Simulation summary

* slab model of the antipolar orthorhombic Pbca HfO2 (100) surface (free-standing, 6 cation layers), 2 adsorbed NH3 per face per 26 Å² surface unit cell, indices based on a 10.0 × 5.2 × 5.0 Å unit cell: r2SCAN on r2SCAN+rVV10 geometries (remark: not checked against measurements) surface energy per unit area (mean of both faces, relative to the crystal and free NH3 at 0 K) 0.7 J/m², energy with respect to the bulk monoclinic (P21/c) phase and isolated NH3 at 0 K 245.7 meV per cation, total energy of the corresponding bulk phase relative to the bulk m-phase (P21/c) 44.1 meV per cation, ΔE per adsorbed NH3 with respect to the clean film (negative when adsorption is favored) -1.128 eV
* freestanding (110)-oriented Hf0.5Zr0.5O2 thin film 8 cation layers thick, cut from the ferroelectric orthorhombic Pca2_1 phase, polarization along c, alternating Hf/Zr cation planes, biaxially strained by -3%, bare surfaces: LDA on r2SCAN+rVV10 geometries (remark: not checked against measurements; it may have no barrier to the lower form; only metastable) surface energy per unit area (mean of both faces, relative to the equally strained crystal) 2.0 J/m², energy with respect to strain-free monoclinic bulk (P21/c) 609.6 meV per cation, unsigned vacuum potential jump ΔV_vac between opposite faces 0.01 eV